Simulation summary

Within r²SCAN, Hg2Zn2Se3Te [Cm] (+1.2% biaxial strain in the (001) plane) is found to have a volume of 27.7 A^3/atom.

LaTlSSe [R3m] was studied in r²SCAN, where its volume equals 30.9 A^3/atom.